Simulation summary

With r²SCAN+rVV10, we obtain for the (11-23) surface plane of NaO₁₂Sr₉Tl₅ (P31m) a γ_surf of 0.61 J/m2.

With r2SCAN, we obtain for the (0001) surface plane of GeMn₂O₆ (P-31m) a γ_surf of 1.06 J/m2.

Calculations on Lu₂N₈Sc₄W (Cm) with r2SCAN yield a total magnetic moment per atom of 0.00 μB per atom.

With G₀W₀@r²SCAN, before the exciton, we obtain for CaMg₂N₆Zr₃ (Fddd) a one-shot GW bandgap before subtracting the exciton binding energy of 1.39 eV.

Calculations on Ca6IrGa2 (P-62m) with r2SCAN yield a total magnetic moment per atom of 0.00 μB per atom.

Calculations on ordered In₀.₈₇₅Al₀.₁₂₅P (F-43m) with r²SCAN+rVV10 yield a modulus of rigidity of 35 GPa and a Young's modulus E of 92 GPa.

Calculations on BiPd₅S₂ (I4/mmm) with r²SCAN+rVV10 yield a calculated band gap Eg of 0.00 eV.

Calculations on ordered W₀.₅Mo₀.₅ (Cmmm) with r2SCAN yield a total magnetic moment per atom of 0.00 μB per atom.

Calculations on the (0 1 0) surface plane of Al₁₂CdO₂₄Sn₅ (Pm) with r2SCAN yield a γ_surf of 1.01 J/m2.

Calculations on Er2RhSi3 (Fddd) with r2SCAN yield a volumetric mass density of 7.71 g/cm³, an energy relative to the most stable decomposition products of 12 meV atom⁻¹ and a Fermi-level density of states of 0.24 per eV per atom.

Calculations on the (10-11) surface plane of C₅TiW₄ (P6₃/mmc) with r2SCAN yield a γ_surf of 3.59 J/m2.

Calculations on the (0 0 1) surface plane of Ga₂Ge₂S₅ (Pna2₁) with r2SCAN yield a γ_surf of 0.42 J/m2.

With r2SCAN, we obtain for V₅S₈ (pentavanadium octasulfide) (C2/m) an E_form of -1.17 eV atom⁻¹.

Calculations on Al2TeO6 (P321) with r2SCAN yield an ε_elec from r2SCAN of 3.51.

With HSE06, we obtain for Ti8Sn15TeO48 (Cmm2) an E_form of -2.11 eV atom⁻¹.

Calculations on the (1 3 1) surface plane of AlGa₂Mn₃ (Cmmm) with the study of adsorption in BEEF-vdW (on RPBE's structures) yield a BEEF-vdW ensemble spread of the H* binding energy of 0.06 eV, a BEEF-vdW ensemble spread of the S* binding energy of 0.15 eV and a BEEF-vdW error estimate for the adsorption energy of hydrogen relative to that of sulfur of 0.14 eV.